Nb5Cr4Mn (space group P4/mmm) by DFT (r2SCAN) -> maximum ρλ over the transport axes 11.0 ×10⁻¹⁶ Ω m², spin polarization of the current -23 %
TiRuAs (space group P-62m) by DFT (r2SCAN) -> maximum ρλ over the transport axes 31.6 ×10⁻¹⁶ Ω m²
Co3Pt (space group C2/m) by DFT (r2SCAN) -> maximum ρλ over the transport axes 9.44 ×10⁻¹⁶ Ω m², spin polarization of the current 38 %
In3Ga8Sn (space group P3m1) by DFT (r2SCAN) -> maximum ρλ over the transport axes 10.0 ×10⁻¹⁶ Ω m²
SrIr2Sb2 (space group P21/m) by DFT (r2SCAN) -> maximum ρλ over the transport axes 46.5 ×10⁻¹⁶ Ω m²
Ca5Pd2Bi (space group I4/mcm) by DFT (r2SCAN) -> maximum ρλ over the transport axes 49.8 ×10⁻¹⁶ Ω m²
NbV2Al4 (space group I4/mmm) by DFT (r2SCAN) -> maximum ρλ over the transport axes 29.8 ×10⁻¹⁶ Ω m²
Y3Sc3RuBi2 (space group P-62m) by r2SCAN+rVV10 -> maximum ρλ over the transport axes 35.9 ×10⁻¹⁶ Ω m², spin polarization of the current 23 %
Sr2RhIr3Ga4 (space group P-4m2) by DFT (r2SCAN) -> maximum ρλ over the transport axes 45.1 ×10⁻¹⁶ Ω m²
zircon-type EuCrO4 by DFT (r2SCAN) -> maximum ρλ over the transport axes 69.6 ×10⁻¹⁶ Ω m², spin polarization of the current 100 %
ordered RhSn0.5Ge0.5 (space group P21/c) by DFT (r2SCAN) -> maximum ρλ over the transport axes 31.6 ×10⁻¹⁶ Ω m²
CePu2PN5 (space group I4/mcm) by DFT (r2SCAN) -> maximum ρλ over the transport axes 198 ×10⁻¹⁶ Ω m², spin polarization of the current 100 %